Compound & Method & Remark & Result \\
\hline
Ta monomer on Rh(110) & PBEsol & the same calculation in r2SCAN+rVV10 missed its lab check on barriers; the adatom is metastable, as it's lower once it enters or rearranges the surface & lowest hopping diffusion barrier 0.358 eV; activation energy for surface diffusion by hopping, second-lowest-barrier direction 2.183 eV; adatom–surface atom exchange barrier, Eex 0.390 eV \\
single Ta atom adsorbed on the Ir(111) surface at a biaxial tensile strain of 1.5% & PBEsol & not checked against measurements & lowest hopping diffusion barrier 0.597 eV \\
single Mn atom adsorbed on the Ru(0001) surface at a biaxial tensile strain of 3% & RPBE & not checked against measurements & lowest hopping diffusion barrier 0.193 eV \\
single Ag atom adsorbed on the Mo(110) surface at a biaxial tensile strain of 3% & PBEsol & not checked against measurements & lowest hopping diffusion barrier 0.201 eV \\